Q: What does optB86b-vdW give for a Ca substitutional on Ta in M-type yttrium tantalate (site fraction 1/4)?
A: The total magnetization of the cell is 3.001 μ_B and the largest single-site spin moment (m_max) is 0.507 μ_B.